First-principles data

Within RPBE ΔSCF on r2SCAN+rVV10 geometries, a surface Al atom (bonded to 6 Al, and to Cl of the adsorbate; 0.3 Å above the adsorbate-free surface's top heavy atom) beside the adsorbed product of the step TiCl4 → TiCl3* + Cl* on clean Al(111) surface (coverage 0.91 per nm²) (remark: its lab check passed, but had no case like this; the product may have lower forms) is found to have an Al 2p3/2 BE (vs. EF, one-point calibration to experiment) of 73.07 eV and a binding energy offset of the aluminum 2p3/2 photoemission peak from the substrate's own peak of 0.42 eV.